Ag at the coincidence interface of Mo(110) with N-terminated TiN(111), most stable site, one solute atom per 0.98 nm², matched at 14:13 surface cells, rotated by 0.8°, TiN strained by 0.2% and -2.7%; r²SCAN (remark: an idealized interface, with no sites tried inside the TiN); shortest Ag-Mo distance from the solute 2.72 Å; shortest Ag-N distance from the solute 3.75 Å; Ag solute charge from Bader analysis -0.63 e; Voronoi cell volume of the Ag solute 17.0 Å3